{"formula": "NiAs-type IrSn", "sg": "P63/mmc", "case": "(11-20) surface, 6.1 Å film", "xc": "PBE", "workfunction [eV]": 4.7}
{"formula": "RhPbBi", "sg": "Ima2", "case": "(010) surface, 13.4 Å film", "xc": "rev-vdW-DF2", "workfunction [eV]": 4.1}
{"formula": "PdPtSi2 (100) surface", "sg": "Pmn2_1, #31", "case": "3.5 Å film", "xc": "PBEsol", "workfunction [eV]": 4.9}
{"formula": "La3Mg (111) surface", "sg": "Pm-3m, #221", "case": "8.7 Å film", "xc": "optB88-vdW", "workfunction [eV]": 2.5}
{"formula": "Al4Ba (100) surface", "sg": "I4/mmm, #139", "case": "18.1 Å film", "xc": "PBE", "workfunction [eV]": 3.4}
{"formula": "ordered TaTe1.25S0.75", "case": "atomically thin sheet", "xc": "PBEsol", "remark": "doubtful", "workfunction [eV]": 5.0}
{"formula": "TiPtSi2", "sg": "Pmn21", "case": "(100) surface, 4.0 Å film", "xc": "PBE", "workfunction [eV]": 4.6}
{"formula": "FeB-type hafnium monosilicide (001) surface", "case": "5.2 Å film", "xc": "PBEsol", "workfunction [eV]": 4.4}
{"formula": "ZnAl3C3", "sg": "R3m", "case": "(11-20) surface, 8.4 Å film", "xc": "vdW-DF", "workfunction [eV]": 4.7}
{"formula": "ordered In0.5Ga0.5Te (11-20) surface", "sg": "R-3m, #166", "case": "8.5 Å film", "xc": "r2SCAN+SOC", "workfunction [eV]": 4.7}
{"formula": "Cu3Ti-type Cu3Sn (100) surface", "case": "6.4 Å film", "xc": "r²SCAN", "workfunction [eV]": 4.7}
{"formula": "NiRu (110) surface", "sg": "P4/mmm, #123", "case": "9.0 Å film", "xc": "r2SCAN+rVV10", "workfunction [eV]": 4.9}
{"formula": "RhSn (001) surface", "sg": "P2_13, #198", "case": "10.2 Å film", "xc": "LDA", "workfunction [eV]": 4.7}
{"formula": "AgNaO (110) surface", "sg": "F-43m, #216", "case": "10.1 Å film", "xc": "PBE+D3(BJ)", "workfunction [eV]": 3.6}
{"formula": "STeTi", "case": "Cl atom occupying a S lattice site in a sheet, under +3% of biaxial strain in its plane, 1 in 12", "xc": "PBE", "remark": "doubtful", "workfunction [eV]": 4.9}
{"formula": "Fe3Ni2Pt (100) surface", "sg": "Cmmm, #65", "case": "7.3 Å film", "xc": "PBE", "workfunction [eV]": 4.7}
{"formula": "Ge2NiRu (100) surface", "sg": "P2_1, #4", "case": "14.3 Å film", "xc": "PBEsol", "workfunction [eV]": 4.5}
{"formula": "NiAs-type chromium(II) telluride (10-10) surface", "case": "7.0 Å film", "xc": "PBE", "workfunction [eV]": 4.4}
{"formula": "zirconium monotelluride (11-20) surface", "sg": "P-6m2, #187", "case": "11.4 Å film", "xc": "PBE", "workfunction [eV]": 3.6}
{"formula": "tetragonal argentic oxide (001) surface", "case": "6.9 Å film", "xc": "PBEsol", "workfunction [eV]": 4.6}
{"formula": "ordered Hf0.5Zr0.5In (010) surface", "sg": "P2_1/m, #11", "case": "6.1 Å film", "xc": "LDA", "workfunction [eV]": 4.5}
{"formula": "Co2CrO6Pd3 (010) surface", "sg": "C2/m, #12", "case": "12.8 Å film", "xc": "LDA", "workfunction [eV]": 4.8}
{"formula": "In2Zn (101) surface", "sg": "I4/mcm, #140", "case": "10.5 Å film", "xc": "PBEsol", "workfunction [eV]": 4.0}
{"formula": "CuTa3 (111) surface", "sg": "Pm-3m, #221", "case": "7.0 Å film", "xc": "PBE", "workfunction [eV]": 4.6}